Crystal, Space group, Method, Result
Nb3BeGa, Pmc21, r²SCAN, total magnetic moment per atom 0.00 μB/atom
ScTiGa, "P63/mmc, #194", GGA-PBE, maximum on-site magnetic moment 0.97 Bohr magnetons; μ_0M_s 0.00 T; Fermi-level spin polarization magnitude 0.0 %; energy of the lowest non-ferromagnetic order relative to the ferromagnetic state -5 meV per magnetic atom
K2NiSb2, "Cmcm, #63", r²SCAN, mass density 3.77 g/cm^3; energy relative to competing phases 136 meV per atom; cohesion energy 2.62 eV per atom; electronic DOS g(E_F) 0.54 per eV per atom
Tl3MoCl5, "Aem2, #39", r2SCAN+U+rVV10, energy of the lowest non-ferromagnetic order relative to the ferromagnetic state -165 meV per magnetic atom
TiNbSn, "P63/mmc, #194", r²SCAN, cell volume per atom 18.9 Å³ per atom
Ba3In2Sn2, "Pmma, #51", r²SCAN, total magnetic moment per atom 0.00 μB/atom
Ti6Ni16Si7, "Fm-3m, #225", r²SCAN, computed band gap 0.00 eV
AcSnN, "P21/c, #14", r2SCAN+rVV10, cell volume per atom 24.5 Å³ per atom